Calculated properties

Q: What does BLYP give for the neutral V_{In} defect in a sheet of InSb2Se (36-site supercell)?
A: The density of states within about 0.4 eV of the Fermi level is 0.373 states/eV per atom.